Relaxed structures from a DFT study of Ge on Ga's site at the As core of the Lomer edge dislocation in GaAs (F-43m)

They can include metastable forms and reference structures, such as a clean host or a free molecule. Learned potentials proposed many of the starting structures, and made any amorphous part.

The defect in the dipole's cell (As280Ga279Ge, charge -1), relaxed in r2SCAN:
560
Lattice="19.9079 -20.1493 -2.0116 19.9108 20.1493 1.9971 0 0 16.0337" pbc="T T T"
Ga 19.952 -18.002 -0.009
As 22.045 -16.565 -0.011
As 18.089 -16.491 -0.008
Ga 24.435 -12.289 -0.011
Ga 20.452 -12.24 -0.008
Ga 16.55 -12.144 -0.011
Ga 12.619 -11.971 -0.03
As 26.51 -10.896 -0.012
As 18.534 -10.753 -0.007
As 22.462 -10.806 -0.008
As 10.615 -10.66 -0.005
As 14.635 -10.686 0.002
Ga 8.631 -6.668 -0.005
Ga 12.599 -6.668 -0.007
Ga 16.501 -6.561 -0.006
Ga 20.377 -6.473 -0.008
Ga 24.393 -6.466 -0.01
Ga 28.486 -6.397 -0.011
Ga 32.564 -6.398 -0.012
As 10.615 -5.36 -0.004
As 6.725 -5.221 -0.003
As 14.506 -5.222 -0.005
As 18.359 -5.037 -0.007
As 22.327 -5.026 -0.009
As 26.371 -4.98 -0.009
As 34.679 -4.979 -0.016
As 30.525 -4.881 -0.013
Ga 9.399 -1.236 -0.004
Ga 11.833 -1.237 -0.004
Ga 5.552 -0.82 -0.002
Ga 15.68 -0.82 -0.006
Ga 1.54 -0.739 0
Ga 19.693 -0.739 -0.007
Ga 23.732 -0.699 -0.006
Ga 37.32 -0.698 -0.016
Ga 27.788 -0.627 -0.007
Ga 33.261 -0.626 -0.007
As 19.554 -19.402 1.995
Ga 18.302 -15.085 1.998
Ga 22.256 -15.142 1.994
As 20.333 -13.66 1.997
As 24.344 -13.742 1.993
As 16.467 -13.516 1.997
Ga 18.536 -9.358 1.997
Ga 22.466 -9.361 1.996
Ga 26.505 -9.407 1.992
Ga 10.615 -9.316 2
Ga 14.627 -9.327 1.999
As 8.604 -8.011 2.001
As 12.626 -8.01 1.999
As 16.58 -7.933 1.998
As 20.476 -7.899 1.996
As 24.474 -7.928 1.995
As 28.507 -7.894 1.993
Ga 10.616 -4.027 2
Ga 6.843 -3.859 2.001
Ga 14.389 -3.859 1.999
Ga 18.165 -3.622 1.998
Ga 22.136 -3.594 1.995
Ga 26.233 -3.522 1.995
Ga 34.817 -3.521 1.988
Ga 30.525 -3.381 1.993
As 8.791 -2.511 2
As 12.44 -2.513 2
As 5.118 -2.213 2.002
As 16.113 -2.212 1.998
As 20.051 -2.145 1.996
As 24.064 -2.119 1.997
As 36.986 -2.118 1.987
As 28.222 -2.017 1.991
As 32.827 -2.016 1.991
Ga 8.185 1.909 2.001
Ga 13.048 1.909 1.999
Ga 4.057 2.1 2.004
Ga 17.177 2.1 1.997
Ga 21.189 2.146 1.998
Ga 25.094 2.207 1.993
Ga 35.958 2.207 1.99
Ga 32.282 2.65 2.007
Ga 28.767 2.65 2.014
As 10.617 3.102 2
As 6.242 3.466 2.002
As 14.991 3.466 1.999
As 19.097 3.584 1.999
As 23.052 3.658 1.994
As 26.759 3.925 1.989
As 34.291 3.923 1.984
As 30.525 4.256 1.986
Ga 8.602 7.712 2
Ga 12.632 7.712 2
Ga 16.707 7.859 2
Ga 20.689 7.909 1.996
Ga 24.59 8.006 1.993
Ga 28.522 8.178 1.968
As 10.617 9.234 2
As 14.632 9.253 2.001
As 18.679 9.343 1.997
As 22.607 9.398 1.997
As 26.505 9.463 2.002
Ga 24.641 13.589 1.995
Ga 16.749 13.684 1.998
Ga 20.765 13.677 1.997
As 18.815 15.124 1.998
As 22.782 15.112 1.996
Ga 19.952 -18.002 3.999
As 22.045 -16.565 3.998
As 18.089 -16.491 4.003
Ga 24.435 -12.289 3.998
Ga 20.452 -12.24 4.001
Ga 16.55 -12.144 4.005
Ga 12.619 -11.971 4.029
As 26.51 -10.896 3.996
As 18.534 -10.753 4
As 22.462 -10.806 4
As 10.615 -10.66 4.005
As 14.635 -10.686 3.995
Ga 8.631 -6.668 4.007
Ga 12.599 -6.668 4.005
Ga 16.501 -6.561 4.003
Ga 20.376 -6.473 4
Ga 24.393 -6.467 3.999
Ga 28.486 -6.398 3.998
Ga 32.565 -6.399 3.997
As 10.615 -5.36 4.005
As 6.725 -5.221 4.005
As 14.506 -5.222 4.003
As 18.359 -5.037 4.002
As 22.326 -5.026 3.999
As 26.37 -4.98 4.001
As 34.68 -4.98 3.993
As 30.525 -4.882 3.997
Ga 9.399 -1.237 4.004
Ga 11.833 -1.237 4.005
Ga 5.552 -0.82 4.006
Ga 15.68 -0.82 4.003
Ga 1.54 -0.739 4.008
Ga 19.692 -0.74 4.001
Ga 23.73 -0.701 4.002
Ga 37.321 -0.7 3.992
Ga 27.774 -0.648 3.997
Ga 33.274 -0.647 3.997
As 7.75 0.529 4.005
As 13.482 0.529 4.003
As 3.678 0.697 4.008
As 17.554 0.698 4.001
As 21.587 0.747 4.003
As 25.606 0.838 3.999
As 35.446 0.838 3.996
As 29.278 1.31 4.001
As 31.77 1.31 3.994
Ga 10.617 4.629 4.005
Ga 6.404 4.909 4.006
Ga 14.83 4.908 4.003
Ga 18.886 5.006 4.003
Ga 22.839 5.064 4
Ga 26.666 5.272 4
Ga 34.385 5.271 3.995
Ge 30.525 5.555 3.997
As 8.583 6.207 4.005
As 12.651 6.208 4.004
As 16.798 6.407 4.004
As 20.808 6.49 4
As 24.673 6.634 4
As 28.512 6.835 3.998
As 32.538 6.835 3.997
Ga 10.617 10.74 4.004
Ga 14.637 10.742 4.005
Ga 18.675 10.789 4.001
Ga 22.606 10.793 4.001
Ga 26.514 10.822 3.999
As 16.667 12.222 4.002
As 24.561 12.217 3.999
As 12.635 12.255 4.004
As 20.665 12.251 4.001
Ga 22.977 16.527 4
Ga 19.006 16.556 4.002
As 21.091 18.005 4.001
As 19.554 -19.401 6.003
Ga 18.313 -15.084 6.008
Ga 22.262 -15.142 6.003
As 20.342 -13.659 6.006
As 24.347 -13.741 6.002
As 16.483 -13.519 6.007
Ga 18.535 -9.358 6.005
Ga 22.466 -9.361 6.005
Ga 26.506 -9.407 6.001
Ga 10.615 -9.321 6.018
Ga 14.624 -9.336 6.005
As 8.604 -8.014 6.009
As 12.626 -8.014 6.008
As 16.577 -7.937 6.004
As 20.476 -7.899 6.004
As 24.474 -7.928 6.003
As 28.507 -7.894 6.002
Ga 10.615 -4.027 6.01
Ga 6.843 -3.859 6.01
Ga 14.389 -3.86 6.008
Ga 18.165 -3.622 6.006
Ga 22.136 -3.594 6.004
Ga 26.233 -3.522 6.006
Ga 34.817 -3.521 5.999
Ga 30.525 -3.381 6.002
As 8.791 -2.512 6.009
As 12.44 -2.513 6.009
As 5.118 -2.213 6.01
As 16.113 -2.213 6.007
As 20.052 -2.145 6.005
As 24.064 -2.12 6.007
As 36.986 -2.118 5.997
As 28.222 -2.017 6.004
As 32.827 -2.016 6.003
Ga 8.185 1.909 6.01
Ga 13.048 1.909 6.008
Ga 4.057 2.1 6.012
Ga 17.177 2.1 6.005
Ga 21.189 2.146 6.007
Ga 25.094 2.207 6.004
Ga 35.958 2.207 6.001
Ga 32.282 2.649 5.98
Ga 28.767 2.65 5.988
As 10.617 3.102 6.009
As 6.242 3.466 6.01
As 14.991 3.466 6.007
As 19.097 3.584 6.008
As 23.052 3.657 6.005
As 26.759 3.925 6.011
As 34.291 3.923 6.005
As 30.525 4.256 6.008
Ga 8.602 7.712 6.009
Ga 12.632 7.712 6.008
Ga 16.707 7.859 6.008
Ga 20.69 7.909 6.005
Ga 24.59 8.006 6.008
Ga 28.522 8.178 6.027
As 10.617 9.233 6.008
As 14.632 9.253 6.009
As 18.679 9.343 6.005
As 22.607 9.398 6.004
As 26.505 9.463 5.995
Ga 24.641 13.588 6.004
Ga 16.749 13.683 6.007
Ga 20.765 13.677 6.005
As 18.815 15.124 6.006
As 22.782 15.112 6.004
Ga 19.953 -18.002 8.008
As 22.046 -16.565 8.007
As 18.091 -16.492 8.011
Ga 24.436 -12.289 8.006
Ga 20.455 -12.239 8.01
Ga 16.552 -12.14 8.012
Ga 12.633 -11.975 8.021
As 26.511 -10.896 8.005
As 18.537 -10.752 8.009
As 22.464 -10.805 8.009
As 10.615 -10.674 8.014
As 14.641 -10.679 8.012
Ga 8.63 -6.671 8.015
Ga 12.6 -6.671 8.013
Ga 16.5 -6.564 8.009
Ga 20.376 -6.473 8.009
Ga 24.393 -6.467 8.008
Ga 28.486 -6.397 8.007
Ga 32.564 -6.398 8.006
As 10.615 -5.363 8.012
As 6.725 -5.223 8.013
As 14.506 -5.223 8.012
As 18.358 -5.039 8.009
As 22.326 -5.027 8.008
As 26.371 -4.98 8.01
As 34.679 -4.979 8.003
As 30.525 -4.881 8.007
Ga 9.399 -1.237 8.013
Ga 11.833 -1.237 8.013
Ga 5.552 -0.82 8.015
Ga 15.68 -0.82 8.011
Ga 1.54 -0.739 8.017
Ga 19.692 -0.74 8.009
Ga 23.732 -0.699 8.011
Ga 37.32 -0.698 8.001
Ga 27.788 -0.627 8.002
Ga 33.261 -0.626 8.001
As 7.75 0.529 8.014
As 13.482 0.528 8.012
As 3.678 0.698 8.016
As 17.554 0.698 8.009
As 21.587 0.747 8.011
As 25.607 0.839 8.008
As 35.445 0.84 8.005
As 29.278 1.342 8.003
As 31.77 1.341 7.996
Ga 10.617 4.629 8.013
Ga 6.406 4.909 8.014
Ga 14.828 4.909 8.011
Ga 18.88 5.007 8.012
Ga 22.828 5.065 8.01
Ga 26.666 5.298 8.016
Ga 34.385 5.297 8.01
Ga 30.526 5.599 8.02
As 8.584 6.207 8.013
As 12.649 6.208 8.012
As 16.794 6.407 8.013
As 20.799 6.49 8.009
As 24.657 6.631 8.011
As 28.505 6.833 8.015
As 32.546 6.833 8.014
Ga 10.617 10.74 8.013
Ga 14.637 10.742 8.013
Ga 18.675 10.789 8.01
Ga 22.606 10.792 8.009
Ga 26.517 10.813 8.006
As 16.667 12.222 8.011
As 24.564 12.213 8.004
As 12.635 12.255 8.013
As 20.665 12.251 8.009
Ga 22.977 16.527 8.008
Ga 19.006 16.556 8.011
As 21.091 18.005 8.009
As 19.554 -19.402 10.011
Ga 18.313 -15.083 10.014
Ga 22.263 -15.142 10.011
As 20.343 -13.659 10.014
As 24.348 -13.741 10.01
As 16.482 -13.518 10.014
Ga 18.537 -9.357 10.014
Ga 22.468 -9.36 10.013
Ga 26.506 -9.406 10.01
Ga 10.615 -9.326 10.017
Ga 14.63 -9.329 10.015
As 8.604 -8.016 10.018
As 12.626 -8.016 10.016
As 16.582 -7.932 10.015
As 20.477 -7.898 10.013
As 24.475 -7.927 10.013
As 28.507 -7.893 10.011
Ga 10.616 -4.029 10.017
Ga 6.842 -3.86 10.018
Ga 14.39 -3.86 10.016
Ga 18.164 -3.625 10.014
Ga 22.137 -3.594 10.012
Ga 26.236 -3.516 10.012
Ga 34.814 -3.515 10.005
Ga 30.525 -3.375 10.009
As 8.791 -2.513 10.017
As 12.44 -2.514 10.017
As 5.118 -2.213 10.019
As 16.114 -2.213 10.015
As 20.051 -2.146 10.013
As 24.064 -2.118 10.015
As 36.986 -2.117 10.005
As 28.225 -2.008 10.008
As 32.824 -2.007 10.007
Ga 8.185 1.909 10.018
Ga 13.048 1.909 10.016
Ga 4.058 2.1 10.02
Ga 17.176 2.1 10.014
Ga 21.188 2.147 10.015
Ga 25.098 2.212 10.013
Ga 35.954 2.212 10.01
Ga 28.784 2.672 10.014
Ga 32.265 2.671 10.007
As 10.617 3.102 10.017
As 6.243 3.466 10.018
As 14.99 3.466 10.016
As 19.095 3.584 10.016
As 23.05 3.657 10.013
As 26.761 3.927 10.016
As 34.289 3.926 10.01
As 30.525 4.267 10.005
Ga 8.603 7.712 10.017
Ga 12.632 7.713 10.017
Ga 16.706 7.86 10.017
Ga 20.687 7.911 10.014
Ga 24.588 8.009 10.015
Ga 28.508 8.175 10.02
As 10.617 9.234 10.017
As 14.631 9.253 10.018
As 18.677 9.344 10.014
As 22.604 9.399 10.013
As 26.499 9.47 10.012
Ga 24.642 13.586 10.01
Ga 16.749 13.684 10.016
Ga 20.765 13.676 10.014
As 18.815 15.124 10.015
As 22.783 15.111 10.011
Ga 19.953 -18.002 12.015
As 22.046 -16.565 12.014
As 18.091 -16.492 12.017
Ga 24.436 -12.289 12.014
Ga 20.454 -12.239 12.017
Ga 16.552 -12.14 12.016
Ga 12.633 -11.975 12.011
As 26.511 -10.896 12.013
As 18.537 -10.752 12.018
As 22.464 -10.806 12.017
As 10.615 -10.674 12.02
As 14.641 -10.679 12.019
Ga 8.63 -6.671 12.021
Ga 12.6 -6.67 12.019
Ga 16.5 -6.564 12.021
Ga 20.377 -6.473 12.018
Ga 24.395 -6.464 12.016
Ga 28.487 -6.395 12.015
Ga 32.564 -6.395 12.014
As 10.615 -5.363 12.021
As 6.725 -5.222 12.022
As 14.506 -5.223 12.02
As 18.359 -5.038 12.02
As 22.327 -5.026 12.016
As 26.372 -4.976 12.018
As 34.678 -4.975 12.01
As 30.525 -4.877 12.014
Ga 9.399 -1.237 12.02
Ga 11.834 -1.238 12.021
Ga 5.552 -0.82 12.023
Ga 15.68 -0.82 12.019
Ga 1.54 -0.74 12.024
Ga 19.692 -0.74 12.017
Ga 23.732 -0.698 12.019
Ga 37.319 -0.697 12.009
Ga 27.791 -0.628 12.014
Ga 33.258 -0.628 12.014
As 7.75 0.528 12.022
As 13.482 0.528 12.02
As 3.678 0.697 12.024
As 17.554 0.697 12.018
As 21.587 0.746 12.019
As 25.608 0.838 12.015
As 35.444 0.839 12.013
As 29.279 1.335 12.017
As 31.77 1.334 12.011
Ga 10.617 4.629 12.021
Ga 6.406 4.909 12.023
Ga 14.827 4.909 12.02
Ga 18.879 5.007 12.02
Ga 22.828 5.066 12.017
Ga 26.669 5.303 12.017
Ga 34.381 5.302 12.011
Ga 30.526 5.571 12.014
As 8.584 6.207 12.022
As 12.649 6.208 12.021
As 16.793 6.407 12.021
As 20.798 6.49 12.017
As 24.657 6.632 12.017
As 28.514 6.829 12.015
As 32.537 6.829 12.013
Ga 10.617 10.74 12.022
Ga 14.636 10.743 12.022
Ga 18.674 10.79 12.019
Ga 22.604 10.793 12.018
Ga 26.511 10.82 12.016
As 16.666 12.223 12.02
As 24.56 12.218 12.016
As 12.635 12.256 12.022
As 20.664 12.252 12.018
Ga 22.978 16.525 12.017
Ga 19.005 16.556 12.019
As 21.091 18.003 12.018
As 19.554 -19.401 14.02
Ga 18.313 -15.084 14.021
Ga 22.262 -15.142 14.019
As 20.342 -13.659 14.022
As 24.347 -13.742 14.018
As 16.483 -13.519 14.02
Ga 18.536 -9.358 14.022
Ga 22.466 -9.36 14.021
Ga 26.506 -9.406 14.018
Ga 10.615 -9.321 14.016
Ga 14.624 -9.336 14.025
As 8.604 -8.014 14.026
As 12.626 -8.014 14.024
As 16.577 -7.937 14.027
As 20.476 -7.899 14.022
As 24.474 -7.928 14.02
As 28.507 -7.893 14.018
Ga 10.616 -4.027 14.024
Ga 6.843 -3.859 14.026
Ga 14.389 -3.859 14.024
Ga 18.165 -3.622 14.023
Ga 22.138 -3.593 14.021
Ga 26.236 -3.516 14.023
Ga 34.813 -3.515 14.016
Ga 30.525 -3.375 14.019
As 8.791 -2.512 14.025
As 12.44 -2.513 14.025
As 5.118 -2.213 14.027
As 16.114 -2.212 14.024
As 20.052 -2.145 14.022
As 24.065 -2.118 14.023
As 36.986 -2.117 14.013
As 28.225 -2.008 14.021
As 32.824 -2.007 14.02
Ga 8.185 1.909 14.026
Ga 13.048 1.909 14.024
Ga 4.058 2.1 14.028
Ga 17.176 2.1 14.022
Ga 21.188 2.146 14.023
Ga 25.098 2.212 14.018
Ga 35.954 2.212 14.015
Ga 28.784 2.672 14.021
Ga 32.265 2.671 14.014
As 10.616 3.102 14.025
As 6.243 3.466 14.027
As 14.99 3.466 14.024
As 19.095 3.584 14.024
As 23.05 3.657 14.02
As 26.761 3.927 14.018
As 34.289 3.926 14.013
As 30.525 4.267 14.023
Ga 8.603 7.712 14.026
Ga 12.632 7.712 14.025
Ga 16.706 7.86 14.025
Ga 20.687 7.91 14.021
Ga 24.588 8.009 14.02
Ga 28.508 8.175 14.01
As 10.617 9.234 14.026
As 14.631 9.253 14.026
As 18.677 9.344 14.022
As 22.604 9.398 14.022
As 26.499 9.47 14.019
Ga 24.642 13.586 14.022
Ga 16.748 13.686 14.024
Ga 20.765 13.677 14.023
As 18.815 15.124 14.023
As 22.783 15.111 14.022
As 7.75 0.529 16.031
As 13.482 0.529 16.029
As 3.678 0.698 16.033
As 17.554 0.698 16.026
As 21.587 0.747 16.028
As 25.607 0.839 16.023
As 35.445 0.84 16.02
As 29.279 1.342 16.032
As 31.77 1.342 16.025
Ga 10.617 4.629 16.03
Ga 6.406 4.909 16.031
Ga 14.828 4.908 16.028
Ga 18.88 5.006 16.028
Ga 22.828 5.065 16.023
Ga 26.666 5.298 16.018
Ga 34.385 5.297 16.013
Ga 30.526 5.599 16.008
As 8.584 6.207 16.03
As 12.649 6.207 16.029
As 16.794 6.407 16.029
As 20.799 6.49 16.025
As 24.657 6.631 16.024
As 28.505 6.833 16.014
As 32.546 6.833 16.013
Ga 10.617 10.74 16.029
Ga 14.637 10.743 16.03
Ga 18.675 10.789 16.026
Ga 22.606 10.792 16.026
Ga 26.517 10.813 16.026
As 16.667 12.222 16.027
As 24.564 12.213 16.027
As 12.635 12.256 16.029
As 20.665 12.251 16.027
Ga 22.977 16.527 16.025
Ga 19.005 16.557 16.028
As 21.09 18.005 16.026
